Calculated properties

Compound & Symmetry & Functional & Computed band gap [eV] \\
\hline
Rb$_3$SrCe$_2$S$_6$ & C2/m & r²SCAN+rVV10 & 0.00 \\
LaMn$_6$Al$_6$ & Imm2 & r2SCAN & 0.00 \\
Cs$_6$U$_5$O$_{12}$(AsO$_4$)$_4$ & P$\bar{1}$ & HSE06 & 4.18 \\
Ta$_5$Mn$_3$ & P4/mmm & r2SCAN & 0.00 \\
BaSn$_2$F$_{11}$ & Cmmm & r2SCAN & 2.37 \\
UBiSb & P4/nmm & HSE06 & 0.00 \\
K$_2$AgNp$_2$Se$_6$ & P$\bar{1}$ & HSE06 & 0.53 \\
Ba$_2$AlV$_2$F$_{11}$ & P3$_2$ & HSE06 & 3.81 \\